## SrAgBi in P63/mmc, (0001) surface, ending in half a plane of Sr over AgBi
r2SCAN+rVV10 results
workfunction: 1.76 eV

## RuAsTe in P2_1/c, H interstitial (H_i)
r2SCAN with HSE06 band edges results
E(0/+) - E_VBM: 1.62 eV
E_CBM - E(0/+): 0.02 eV